Simulation summary

Crystal  Symmetry  Method  Result
MgNi₆Zn₆ intermetallic  Immm, #71  r2SCAN  average Bader volume of Mg 6.0 Å^3; average Bader volume of Ni 13.0 Å^3; average Bader volume of Zn 13.7 Å^3
Ca1 Ge3 Rh6 Sb1  P6̄m2, #187  r2SCAN  elastic stiffness constant C11 268 GPa; elastic stiffness constant C12 129 GPa; elastic stiffness constant C13 138 GPa; elastic stiffness constant C33 234 GPa; elastic stiffness constant C44 81.6 GPa